DFT (r2SCAN) predicts that the cobalt gold nitride Co₁₅Au₅N₄ in P-3m1, no. 164 (elements: metals) has a lowest energy change on exchanging the positions of two dissimilar atoms of 1.10 eV. DFT (r2SCAN) gives CuGaO₂ (copper gallium oxide) in Pna2₁, no. 33 a lowest energy change on exchanging the positions of two dissimilar atoms of 0.50 eV. DFT (r2SCAN) predicts that Ag₂BeSiO₄ in Pc, no. 7 (elements: metals) has a lowest energy change on exchanging the positions of two dissimilar atoms of 1.99 eV. r²SCAN+rVV10 gives the magnesium rhodium silicide MgRh₂Si in Fm-3m, no. 225 (elements: metals) a lowest energy change on exchanging the positions of two dissimilar atoms of 0.28 eV.